DFT results

Within HSE06+D3(BJ), monoclinic Hg4TeSe3 [Pm] is found to have a formation energy referenced to the Pnma phases of HgSe and HgTe of 7.061 meV atom⁻¹.